[r2SCAN] tetragonal Zr₂NiPtCu₂In₂ (space group No. 115): ρλ product along the least favorable axis = 22.5 ×10⁻¹⁶ Ω m²
[r2SCAN] Th3AlC3 (space group P4/mmm): ρλ product along the least favorable axis = 32.2 ×10⁻¹⁶ Ω m²